electron-attachment-induced cleavage of vapor-phase CoHCl into neutral CoH and the atomic chlorine anion
functional: PBE0-D3(BJ)//ωB97X-D3(BJ)
remark: not checked against measurements
thermochemical threshold energy at 0 K: 0.51 eV

0.25 ML O(hcp)/Ru(0001)-(2×2), O atom (bonded to N) of intact adsorbed NO, coverage 0.99 per nm²
functional: r2SCAN ΔSCF on r2SCAN+rVV10 geometries
core-level O 1s binding energy (from the Fermi level, calibrated to one measured line): 532.20 eV

gaseous CrI3, name: chromium triiodide
functional: B2GP-PLYP-D3(BJ)//ωB97X-D3(BJ)
remark: not checked against measurements; probably a little low, as the bonds to iodine come out too short
anion vertical detachment energy: 4.03 eV

rhombohedral LN [No. 161], In_Li, with the pure elements as reservoirs
functional: hybrid DFT (HSE06)
remark: not checked against measurements
formation energy with Fermi level in mid gap: 0.63 eV
most stable charge with Fermi level in mid gap: 2 e
formation energy with Fermi level at valence band top (charge +2): -4.60 eV
formation energy with Fermi level at valence band top (charge +1): -0.08 eV

180° ferroelectric domain wall lying in the (11-20) plane of wurtzite Al0.583Mg0.208Zr0.208N, the armchair inversion boundary, one random arrangement of 240 sites
functional: r2SCAN+rVV10
remark: not checked against measurements
wall energy: 221 mJ/m²
mean barrier for the wall to move one step, held flat: 155 mJ/m²

hydroxylated m-HfO2(-111) with terminal and bridging OH coverages of 2.3 and 2.3 nm⁻², surface O atom (bonded to Hf, and to Hf of the adsorbate; level with the adsorbate-free surface's top heavy atom) beside the adsorbed product of the step O-H* + O-HfI3* → (O)2HfI2* + HI (earlier: HfI4 binds at O-H and loses I as HI), coverage 0.76 per nm²
functional: r2SCAN on r2SCAN+rVV10 geometries
remark: the product may have lower forms
Bader charge of O (ground state): -1.19 e
Bader charge of O (with the core hole, counting its charge): -0.72 e

splitting of chemisorbed SiClF3 into adsorbed SiF3 and a chlorine adatom on Si-terminated NbSi2(10-12)
functional: harmonic transition-state theory on rev-vdW-DF2
remark: this method missed its lab check on barriers
log10 of the forward rate constant in s⁻¹ (200 °C): 7.2
log10 of the forward rate constant in s⁻¹ (300 °C): 8.1
log10 of the forward rate constant in s⁻¹ (400 °C): 8.7
log10 of the backward rate constant in s⁻¹ (300 °C, per site at unit coverages): 0.0
log10 of the reaction probability per collision from the gas (300 °C): -5.5

near-interface Si dangling-bond defect (three C neighbors) in the polar-face SiO2/4H-SiC stack after substitution of Sb for the undercoordinated atom, 0.8 Å into the 4H-SiC from interface 1, the Si face, (0001), of 4H-SiC against SiO2
functional: hybrid DFT (HSE06)
remark: one site in one model
net spin moment (charge state +1): 1 μB
length of the Sb atom's shortest bond, to C (charge state +1): 2.093 Å
intrinsic atomic orbital (IAO) charge of the Sb atom (charge state +1): 1.20 e
largest Hirshfeld spin of one atom, on Sb (charge state +1): 0.46 μB

β-ZrF4(100), reaction Zr(OCH3)* + F* + Si(CH3)3(OCH3)(g) → Zr(OCH3)2* + SiF(CH3)3(g) at a top Zr atom (originally bonded to 6 F), 1.54 nm² cell
functional: ωB97M-V//r2SCAN+rVV10
remark: not checked against measurements; a state may be metastable
reaction energy of the ligand's uptake: -0.25 eV

adsorbate-free (111) surface of CoSi2 with Si/Co/Si as its top three atomic layers, surface Si atom (bonded to 3 Co and 2 Si, and to O of the adsorbate; level with the adsorbate-free surface's top heavy atom) beside intact adsorbed acetylacetone (enol), coverage 0.91 per nm²
functional: RPBE ΔSCF on r2SCAN+rVV10 geometries
remark: its lab check passed, but had no case like this
core-level Si 2p3/2 binding energy (from the Fermi level, calibrated to one measured line): 99.76 eV
core-level Si 2p3/2 binding-energy shift (relative to the substrate's own line): 0.26 eV

gaseous InCl(NMe2), name: chloro(dimethylamido)indium
functional: ωB97M-V without VV10//ωB97X-D3(BJ)
remark: not checked against measurements
mean static electronic polarizability: 14.6 Å³

Sc-doped wurtzite GaN with Sc on 16.7% of cation sites, filling adjacent (0001) planes one after another, stress-free, Ga40Sc8N48 cell
functional: DFT (r2SCAN)
remark: not checked against measurements
electromechanical coupling kt²: 1.9 %

clean NiSi(010) slab (Miller indices referred to the Pnma cell with b shortest), surface Ni atom (bonded to 4 Si, and to Cl of the adsorbate; 0.2 Å above the adsorbate-free surface's top heavy atom) beside reacted SiMe2Cl2 (split into C2H6ClSi (on Ni and Si) and Cl (on Si)), coverage 0.89 per nm²
functional: RPBE ΔSCF on r2SCAN+rVV10 geometries
remark: its lab check passed, but had no case like this; the thin slab distorts; the surface is metastable, as it has a lower form; other products may be lower
core-level Ni 2p3/2 binding-energy shift (relative to the substrate's own line): -0.89 eV

a free-standing (11-20) film of 10 cation layers cut from wurtzite (P63mc) AlN, with 1 NH3 taken up on each face per 27 Å² cell
functional: PBEsol on r2SCAN+rVV10 geometries
remark: not checked against measurements; sensitive to the arrangement of H
magnitude of the difference between its faces' vacuum levels: 0.00 eV

Si-N bond breaking in silicon nitride (modeled by the cluster Si(NH2)3-NH2) by an aqueous HF/HOAc etchant, 3 further explicit waters, etchant at 1 mol/L, its parts already together, associative path
functional: B3LYP-D4/C-PCM
remark: this method missed its lab check; ωB97M-V's Si-N barriers are far below those from measured etch rates
Gibbs energy rise at 25 °C (between the two points that set ωB97M-V's barrier): 50.8 kJ/mol

diamond cubic Si [Fd-3m], Pt on Si's site, net spin 1 μB at charge +1 and 0 μB at charge 0
functional: DD-r2SCAN
remark: the spin is unsure
mass-weighted displacement ΔQ between the charge states (+1/0): 2.32 amu^½ Å
largest displacement of an atom between the charge states (+1/0): 0.14 Å

2H-molybdenum diselenide, In_Mo
functional: hybrid DFT (HSE06)
remark: not checked against measurements
highest stable charge: 0.00 e

the gas-phase reaction MoO2Br2 + SiCl(OSiH3)3 → MoO(OSi(OSiH3)3)Br2Cl, second reactant: a molecular model of a chloride; surface modeled: silica
functional: PW6B95-D3(BJ)//ωB97X-D3(BJ)
remark: not checked against measurements; another of the model's groups binds in the highest saddle, which may lie too low
activation enthalpy at 298 K (from separated reactants, singlet path): 53.8 kJ/mol

otherwise H-terminated GaN(0001) slab with its in-plane lattice constants strained by +3.0%, reaction NH2* + H* → NH3(g) (recombinative desorption) at two neighbouring top atoms (Ga-NH2 and Ga-H), H on three top atoms in four, 1.11 nm² cell
functional: HSE06-D3(BJ)//r2SCAN+rVV10
remark: not checked against measurements
reaction energy (to the separated products): 2.57 eV
reaction energy (to the adsorbed products, before desorption): 0.73 eV
desorption energy of the gaseous product: 1.84 eV

ordered Sc0.125Al0.875N [No. 8], W_Sc, an ordered alloy
functional: DD-RSH-CAM
distance from the W atom to its nearest neighbour, N (charge 0): 1.98 Å
displacement of the W atom from the lattice site (charge 0): 0.24 Å
distance from the W atom to its nearest neighbour, N (charge -2): 2.10 Å
displacement of the W atom from the lattice site (charge -2): 0.33 Å

reaction H2* + Cl* → HCl* + H* on Mo/N-terminated β-Mo2N(001)
functional: harmonic transition-state theory on rev-vdW-DF2
remark: this method missed its lab check on barriers
log10 of the forward rate constant in s⁻¹ (200 °C, per site at unit coverages): -2.6
log10 of the forward rate constant in s⁻¹ (300 °C, per site at unit coverages): 0.4
log10 of the forward rate constant in s⁻¹ (400 °C, per site at unit coverages): 2.4
log10 of the backward rate constant in s⁻¹ (300 °C, per site at unit coverages): 12.5

aqueous-phase Si–C scission by HF2⁻ in the Si(CH2SiH3)2F-CH2SiH3 cluster model of SiC or SiCO, 3 further explicit waters, etchant at 1 mol/L, an alternative to the lowest path found, associative path
functional: PBE0-D3(BJ)/SMD//B3LYP-D4
remark: this method missed its lab check
Gibbs energy barrier at 25 °C (largest rise from the reactants or any minimum reached first): 164.1 kJ/mol

YRhGe [No. 62], r2SCAN structure, axes b < a < c
functional: DFT-PBEsol
mean Fermi velocity: 3.92 ×10⁵ m/s

TaRhGe [No. 62], r2SCAN structure, axes b < a < c
functional: DFT (r2SCAN)
product ρλ of resistivity and mean free path (constant mean free path, along a): 65.4 ×10⁻¹⁶ Ω m²
product ρλ of resistivity and mean free path (constant mean free path, along b): 54.6 ×10⁻¹⁶ Ω m²
product ρλ of resistivity and mean free path (constant mean free path, along c): 75.2 ×10⁻¹⁶ Ω m²
product ρλ of resistivity and mean free path (constant mean free path, from the conductivity's mean over directions): 64.0 ×10⁻¹⁶ Ω m²

one Sn atom on unsupported monolayer h-BN with a four-atom pore (one N and its three neighbours missing), where it lands
functional: r2SCAN+rVV10
Bader charge of Sn: 1.68 e
Hirshfeld moment of Sn: 0.01 μB
net spin moment: 0 μB
shortest Sn-N distance: 2.05 Å

3C-SiC (space group F-43m) doped with 1.5×10²¹ cm⁻³ N occupying 3.12% of the Si sites, periodic array of neutral dopants, at the undoped r2SCAN lattice, site symmetry 3m, no spin-orbit coupling
functional: HSE06 on r2SCAN geometries
remark: not checked against measurements; the valence band edge is ill-defined
calculated mean energy of the majority-spin N p level in the gap (above the valence band edge): 0.96 eV
calculated bottom of the majority-spin N p level in the gap (above the valence band edge): 0.91 eV
calculated top of the majority-spin N p level in the gap (above the valence band edge): 1.09 eV
filling of the majority-spin N p level in the gap: 100 %
share on N of the majority-spin N p level in the gap: 35 %

clean W(110), reaction NMe3 → C3H8N* + H* (by C-H scission; NMe3 = trimethylamine), 1.13 nm² cell
functional: RPBE//r2SCAN+rVV10
remark: r2SCAN+rVV10 missed its lab check on barriers
activation barrier (from the adsorbed state): 0.70 eV
transition-state energy (relative to the separated reactants): 0.55 eV

tetragonal polymorph of HfO2 (P42/nmc) with cerium replacing 6.25% of the host cations, stress-free, one quasi-random Hf30Ce2O64 cell
functional: DFT (r2SCAN)
remark: not checked against measurements
mean optical permittivity: 4.89

amorphous phase of InGaZnO4 (270 K/ps quench), In atom (with a share of the trapped electrons; neighbours O at 2.19, 2.21, 2.31 and 2.31 Å; nearest metal In at 2.83 Å; 3.45 Å from the defect) at interstitial H (charge -1; as a hydroxyl; nearest metals Ga at 2.5 Å, In at 2.7 Å, Zn at 3.0 Å, In at 3.4 Å and In at 3.5 Å)
functional: LAK ΔSCF on r2SCAN geometries
remark: not checked against measurements; a learned potential made the glass; it may ionize in a larger cell; metals trap two of the electrons, and in HSE06 such forms are almost never as stable as charge +1; without the cell's charged background, about 0.2 eV higher per unit of positive charge
core-level In 3d binding-energy shift (relative to its element's mean in the defect-free film): -0.71 eV

alpha-Al2O3 [R-3c], C on O's site next to Si on Al's site, charge -1, C1 symmetry, local vibrational mode: the highest of 2, mainly a stretch of Si-C
functional: PBEsol at r2SCAN's lattice
remark: its lab check passed, but had no case like this
harmonic wavenumber: 1115 cm-1

dehydrated amorphous SiO2 surface exposing strained silicon atoms and bearing 1.4 free OH groups per square nanometer, O atom (in CH3O3S; bonded to S, and to Si of the surface) of reacted MeSO3H (split into CH3O3S (on Si) and H (on O)), coverage 0.69 per nm²
functional: PBEsol ΔSCF on r2SCAN+rVV10 geometries
remark: not checked against measurements; one small patch, and a learned potential made the glass; the surface is metastable, as it has a lower form; other products may be lower
core-level O 1s binding-energy shift (relative to O bonded to S in gaseous MeSO3H): 0.86 eV

amorphous In-Ga-Zn oxide (In:Ga:Zn = 1:1:4), Zn atom (bonded to 5 O; to 4 O without the defect; 3.38 Å from the defect) at interstitial H (charge -1; as a hydroxyl; nearest metals Zn at 2.2 Å, Zn at 2.3 Å, In at 2.5 Å, Zn at 2.7 Å and Zn at 2.9 Å)
functional: HSE06 on r2SCAN geometries
remark: such values missed their lab check; a learned potential made the glass; metals trap two of the electrons, and in HSE06 such forms are almost never as stable as charge +1; includes a lasting rearrangement of the glass
quadrupole coupling C_Q of ⁶⁷Zn: -12.3 MHz